First-principles data

| formula | space group | system | functional | remark | result |
|---|---|---|---|---|---|
| amorphous In-Ga-Zn oxide (In:Ga:Zn = 5:1:6) | - | O atom (bonded to 2 In and 2 Zn at 1.91 to 2.30 Å), defect-free, quenched sample 2 | HSE06 on r²SCAN geometries | such values missed their lab check; a learned potential made the glass | nuclear quadrupole coupling constant C_Q of ¹⁷O 3.33 MHz |
| clean Ir(111) surface | - | surface Ir atom (bonded to 9 Ir, and to C of the adsorbate; 0.1 Å above the adsorbate-free surface's top heavy atom; one of 4 alike) beside intact adsorbed hexafluorobutadiene, surface concentration Γ = 0.98 nm⁻² | r²SCAN+rVV10 | - | lower end of the Ir–Ir bond-length range 2.70 Å; longest Ir-Ir bond distance 2.75 Å; bond length between surface Ir and adsorbate C 2.07 Å |
| a-InGaZnO<sub>4</sub> (cooling rate 3 K/ps) | - | Zn atom (bonded to 4 O; 3.27 Å from the defect) at interstitial H (charge +1; as a hydroxyl; nearest metals Zn at 2.5 Å, In at 2.6 Å, Ga at 2.9 Å, Zn at 2.9 Å and Zn at 3.1 Å) | LAK on r²SCAN geometries | such values missed their lab check; a learned potential made the glass; includes a lasting rearrangement of the glass | zinc-67 quadrupolar coupling C_Q 21.8 MHz |
| amorphous ternary oxide containing indium and gallium in a mole ratio of 1 to 5 | - | O atom (bonded to 3 Ga; 1.59 Å from the defect) at an O vacancy (charge +2; the missing O was bonded to 3 Ga; nearest metals Ga at 2.0 Å, Ga at 2.1 Å, Ga at 2.5 Å, In at 3.0 Å and Ga at 3.3 Å) | DFT (r2SCAN) | not checked against measurements; a learned potential made the glass; without the cell's charged background, about 0.2 eV higher per unit of positive charge; with the core hole its sign may differ | initial-state oxygen 1s core-electron binding energy minus its mean value in the film without defects 0.52 eV; initial-state O 1s core-level binding energy shift relative to the same atom in the defect-free structure 0.68 eV |
| gas-phase insertion Si(CH3)3(N(CH3)2) + SiCl2 → CH3N(CH3)Si(CH3)2SiCl2CH3 | - | - | ωB97X-D3(BJ) | - | first reactant's reacting Si–C bond length 1.87 Å; first-reactant Mayer bond order for the Si–C bond that undergoes reaction 1.13; Hirshfeld atomic charge on silicon in reactant 1 0.41 e |
| P42/nmc HfO<sub>2</sub> containing 12.5 cation% La, 6.25 cation% Ti and compensating vacancies on 3.12% of O sites | - | stress-free, Hf<sub>26</sub>La<sub>4</sub>Ti<sub>2</sub>O<sub>62</sub> SQS supercell, one configuration | r²SCAN+rVV10 | this method missed its lab check; the polar phase is strongly distorted; the tetragonal cell is distorted, and is tetragonal only on average | E − E_Pca2_1 -21.3 meV per formula unit |
| F-terminated α-cristobalite SiO<sub>2</sub>(101) (4.9 F nm⁻²) | - | etch step (*O)2SiF2 + HF(g) + HF(g) → (*O)SiF3 + *OH + HF(g) (HF breaking the Si-O back bond, with a second HF as the proton's relay; once the site has reacted with 1 HF), A<sub>cell</sub> = 1.63 nm² | RPBE//r²SCAN+rVV10 | r2SCAN+rVV10 missed its lab check on barriers | energy barrier from the adsorbed reactants to the transition state 1.33 eV; E(TS) − E(separated reactants) 1.20 eV; backward barrier from the surface-bound products 1.07 eV |
| cubic Y2O3 | Ia-3 | interstitial H, charge -1, C3 symmetry, atom: the defect's H, with 4 Y and 6 O as neighbours | DFT (r2SCAN) | - | largest wavenumber from the one-atom partial Hessian (rest of the lattice frozen) 1124 cm⁻¹; Einstein-oscillator wavenumber ν̃_E for one atom vibrating along its second-stiffest axis in an otherwise rigid lattice 1121 cm⁻¹; single-atom vibrational frequency in the softest direction with all other atoms frozen 971 cm⁻¹ |
| the aqueous cleavage of the Ge-Ge bond of GeH3-GeH3 (a cluster model of germanium) by OH⁻ | - | 3 further explicit waters, etchant at 1 mol/L, direct path with no adduct | ωB97M-V/C-PCM//B3LYP-D4 | this method missed its lab check; ωB97M-V's barriers for Ge and SiGe are far above those from measured etch rates | maximum Gibbs energy rise from the reactants or any minimum to a later transition state at 25 °C 92.6 kJ/mol; log10 of the pseudo-first-order Eyring rate constant per bond in s⁻¹ at 25 °C and 1 mol/L etchant -3.4 |
| gas-phase reaction Fe(iPr-amd)3 → Fe(iPr-amd)2 + iPr-amd | - | iPr-amd: N,N'-diisopropylacetamidinato | ωB97M(2)//PBE0-D3(BJ) | not checked against measurements; a ground state's spin is unsure | BDE_298 183.6 kJ/mol |
| C substituting for Si at the coincidence interface of tetragonal MoSi2(110) with Si-terminated 3C-SiC(111) | - | 0.71 nm² of interface per solute atom, surface cell ratio 4:9, relative rotation 0.1°, residual SiC strain -2% / -2.3% | RPBE | not checked against measurements; an idealized interface, with no sites tried inside the SiC; a lower, rearranged form isn't counted; the solute relaxes over 1 Å off that site | segregation energy at the most stable site, relative to a substitutional site in bulk MoSi<sub>2</sub> (negative = favorable segregation) -1.62 eV |
| single gas-phase pair of neutral V and Ga atoms | - | lowest electronic state found, relative to the separated-atom limit | scalar-relativistic PBE0 | not checked against measurements | energy relative to the separated atoms at R = 0.6 Å 640.6 eV; energy relative to the separated atoms at R = 0.7 Å 374.0 eV; energy relative to the separated atoms at R = 0.8 Å 232.7 eV; energy relative to the separated atoms at R = 0.9 Å 149.0 eV; energy relative to the separated atoms at R = 1 Å 95.19 eV; energy relative to the separated atoms at R = 1.1 Å 60.60 eV |
| bare monoclinic HfO2(-111) | - | C atom (bonded to 3 H and N; one of 5 alike) of intact adsorbed HfCp(NMe2)3, coverage 0.76 per nm² | r²SCAN+rVV10 | - | minimum bond distance r<sub>min</sub>(C–H) 1.09 Å; longest C–H bond length 1.12 Å; bonded C–N distance 1.44 Å; perpendicular height above the outermost heavy atom of the adsorbate-free substrate 1.7 Å |
| bare Rh(111) | - | Cl atom (bonded to 3 Rh of the surface) of reacted ClF3 (split into Cl (on Rh) and 3 × F (on Rh)), coverage 1.01 per nm² | r²SCAN ΔSCF on r²SCAN+rVV10 geometries | its lab check passed, but had no case like this; other products may be lower | E<sub>B</sub>(Cl 2p3/2) (E<sub>F</sub> = 0, calibrated to one experimental line) 198.58 eV |
| W(001)/orthorhombic Hf<sub>0.5</sub>Zr<sub>0.5</sub>O<sub>2</sub>/W(001) stack with 6.0 extra O atoms per nm² | - | O atom (bonded to 2 Hf at 2.02 to 2.17 Å and 1 W at 2.07 Å; 2.5 Å from the defect's centre; 1.9 Å into the orthorhombic Hf0.5Zr0.5O2 from the electrode's outer plane that the polarization points away from) at interstitial O (in the electrode's outer plane that the polarization points away from) in a stack | LAK ΔSCF on r²SCAN geometries | atoms' shifts narrowly missed their lab check; one small model of the interface; the stack has a lower, rebuilt form; the oxide's binding energies are probably too high | E<sub>B</sub>(O 1s) relative to E<sub>F</sub>, calibrated to one measured peak 529.91 eV |
| monoclinic ZrO<sub>2</sub> | - | H–vacancy defect pair (H<sub>i</sub>–V<sub>Zr</sub>), charge -3, atom: O with 3 Zr at 2.04 to 2.17 Å, 2.4 Å from the defect | DFT (r2SCAN) | - | QTAIM atomic charge of O in the ground state -1.30 e; Δq<sub>Bader</sub>(O) relative to the pristine bulk 0.06 e |
| 4H-SiC | P63mc | Sn migration by the interstitial mechanism, path: the lowest for long-range travel within one plane, charge 0 | DFT (r2SCAN) | depends on the cell's size; a rival form or path lies close; not checked against measurements | E<sub>m</sub>(ΔV/V<sub>0</sub> = -1.5%, hydrostatic strain) 2.809 eV; E<sub>m</sub>(ΔV/V<sub>0</sub> = +1.5%, hydrostatic strain) 2.779 eV; activation energy for migration under -2% biaxial strain in the (001) plane 2.054 eV; activation energy for migration in the most favorable orientation, uniaxially stressed along [100] to -1% strain 2.704 eV; activation energy for migration in the most favorable orientation, uniaxially stressed along [100] to +1% strain 3.030 eV |
| C on Si's site near the interface of nitrided SiO2 on 4H-SiC(11-20) | - | on the 4H-SiC side, 3.7 Å from interface 2, site with 4 C nearest neighbors | hybrid DFT (HSE06) | one site in one model | net spin moment, q = 0 0.00 μ_B; shortest bond distance from the C atom, to a neighboring C, charge state 0 1.654 Å; intrinsic atomic orbital charge, C atom, q = 0 0.09 e |
| gas-phase DI channel e⁻ + AsOF<sub>3</sub> → 2e⁻ + AsOF<sub>2</sub>⁺ + F | - | - | ωB97M-V//ωB97X-D3(BJ) | not checked against measurements | 0 K thermochemical threshold energy 15.28 eV |
| wz-GaN with Sc on 41.7% of all cation sites, added plane by plane to adjacent (0001) layers | - | single-domain configuration, supercell of Ga<sub>28</sub>Sc<sub>20</sub>N<sub>48</sub>, σ<sub>ij</sub> = 0 for all components | r²SCAN+rVV10 | this method missed its lab check | piezoelectric strain coefficient d<sub>33</sub> 6.8 pm/V; piezoelectric strain coefficient d<sub>31</sub> -3.0 pm/V; piezoelectric strain coefficient d<sub>15</sub> -5.5 pm/V; piezoelectric strain coefficient d33,f of a laterally clamped film, along c 4.15 pm/V |
| Al<sub>3</sub>Sc | - | densely packed step exposing a triangular microfacet (step B) on the (111) facet, L12 structure, unreconstructed, one layer high, from the vicinal (332) surface with terraces 13.3 Å wide, lowest-energy edge termination in PBEsol at midway chemical potentials, whose least coordinated atom is Al with 7 neighbours, with 0.33 fewer Sc atoms per period than the crystal and its terraces would have | r²SCAN+rVV10 on rescaled PBEsol geometries | such dipoles came out smaller than the few measured ones | electric dipole moment of one repeat length of step (positive for work function change ΔΦ < 0) 0.322 D |
| bare Cu(111) | - | reaction Ru(EtCp)2 → C14H17Ru* + H* (by C-H scission; Ru(EtCp)2 = bis(ethylcyclopentadienyl)ruthenium) at a full inhibitor layer of butanethiol (bound by BuSH → C4H9S* + ½ H2; 6.1 per nm²), 1.48 nm² cell, gas at 10 Pa | transition-state theory on r²SCAN+rVV10 | not checked against measurements; a surface atom is drawn up, over an unknown barrier; from a constrained structure, not a true saddle; the final products' energy is unknown; with estimated vibrations | log10 of the site-normalised net rate (s⁻¹) at 150 °C, parallel reactions not considered -35.2; log10 of the site-normalised net rate (s⁻¹) at 250 °C, parallel reactions not considered -28.6; log10 of the site-normalised net rate (s⁻¹) at 350 °C, parallel reactions not considered -24.0 |
| an adatom of Au on free-standing monolayer 2H-WS2 | - | - | r²SCAN+rVV10 + SOC | such values missed their lab check | (+/0) charge transition level above the VBM 0.03 eV; (+/0) charge transition level below the CBM 1.68 eV; (+1/0) transition level referenced to vacuum -5.69 eV; (0/−) charge transition level above the VBM 1.71 eV; (0/−) charge transition level below the CBM 0.00 eV; (0/-1) transition level referenced to vacuum -4.01 eV |
| β-MgPd<sub>3</sub> | Pm-3m | monocrystalline with (001) top facet, current flow in the plane of that facet and normal to [100], zero surface specularity | r²SCAN + a Boltzmann size-effect model | not checked against measurements; its bulk resistivity comes from a calculation that missed its lab check | resistivity at 295 K for a film thickness of 5 nm 16.5 micro-ohm cm; resistivity at 295 K for a film thickness of 10 nm 12.8 micro-ohm cm; resistivity at 295 K for a film thickness of 20 nm 10.6 micro-ohm cm |